First-principles data

vdW-DF-cx predicts that a neutral Ag-on-In antisite in Au4Ag5InSn2 (P3m1) (48-atom cell) has a density of states within about 0.4 eV of the Fermi level of 0.308 states/eV per atom.

MS0 predicts that a S_Se center (site 4 of 4) in PbSnSe2 (P2/m, #10) (1 out of 16) (remark: doubtful: it includes the strain energy of another functional's geometry) has a substitution energy of 0.1 eV.